DFT results

| formula | symmetry | method | remark | energy of mixing from Ag3TeS3F and Ag3TeSe3F in the R3m structure [meV/atom] |
|---|---|---|---|---|
| Ag3TeSeS2F | Cm | HSE06 | doubtful: the cell and its end members may not have kept one structure | 1.532 |